Calculated properties

Rb2MoO4 [Pnma] was studied in r2SCAN, where its depth of the electron polaron state below the conduction band minimum equals 2.36 eV, its self-trapping energy of the electron polaron equals 1.07 eV and its depth of the small electron polaron state localised on molybdenum equals 2.36 eV.
Zn₁₆Be₁₆Te₃₁Se [Imm2] was studied in HSEsol, where its cell volume per atom equals 25 Å^3/atom.
The (-111) surface of Sn15GeH64 [P1] was studied in r2SCAN+rVV10, where its surface energy σ equals 0.1 J/m^2.
pyroxene SrMnGe₂O₆ was studied in r2SCAN+U, where its total magnetic moment per atom equals 0.0 μB/atom.